First-principles data

DFT-r2SCAN predicts that O at the fcc Rh Σ9 (221)[1-10] symmetric tilt GB (1 solute atom per 0.87 nm²) (remark: this method missed its lab check) has a solute trapping energy at the most stable trap site relative to an interstitial site in bulk Rh, negative if trapped of -0.99 eV.